Simulation summary

am-InGaZnO4, H atom (neighbours Zn at 1.78 Å (which has 4 O), Ga at 1.80 Å (4 O), In at 2.08 Å (5 O); nearest O at 2.41 and 2.43 Å) at interstitial H (charge -1; as H on metal; nearest metals Zn at 1.8 Å, Ga at 1.8 Å, In at 2.1 Å, In at 2.7 Å and Zn at 3.1 Å)
functional: LAK on r²SCAN geometries
remark: such values missed their lab check, which had only other elements; a learned potential made the glass; usually not the lowest form at this charge
²H C_Q: 0.046 MHz
electric-field-gradient (EFG) asymmetry η: 0.76